{"compound": "Ti6AgSn2", "space_group": "No. 189", "method": "r2SCAN", "atomic volume [Å^3/atom]": 18.4}
{"compound": "merenskyite (palladium ditelluride)", "system": "+1% strain applied along the [11-20] axis", "method": "PBEsol", "lowest q = 0 optical phonon frequency ν_opt (minus sign if imaginary) [cm-1]": 77.77}
{"compound": "Mg3HgZn4S8", "space_group": "No. 156", "method": "HSE06", "theoretical band gap [eV]": 2.20}
{"compound": "AgCuZnSiS4", "space_group": "I-4", "method": "PBEsol", "theoretical E_g (direct) [eV]": 1.086}
{"compound": "TaMnIrAl", "space_group": "F-43m", "system": "+0.75% uniaxial strain along [111]", "method": "LAK", "atomic volume [Å^3/atom]": 14.5}
{"compound": "MgRuSn", "space_group": "No. 47", "system": "lattice parameters set to MgRuGa values", "method": "r2SCAN", "avg. NN distance r_NN [angstrom]": 2.569, "Sn-site bond length averaged over the 4 nearest neighbours [angstrom]": 2.495}
{"compound": "Mo2Pt3Ni", "space_group": "No. 187", "method": "r2SCAN", "lowest q = 0 optical phonon frequency ν_opt (minus sign if imaginary) [cm-1]": 53.92}
{"compound": "Cr2RhAu5", "space_group": "No. 139", "method": "PBEsol", "C13 [GPa]": 156.6, "C33 [GPa]": 216.9, "C44 [GPa]": 80.92, "maximum spin magnetic moment on a single atom [μ_B]": 3.572, "Poisson's ratio (Voigt–Reuss–Hill average)": 0.365, "longitudinal acoustic velocity (polycrystalline average) [km s⁻¹]": 3.961}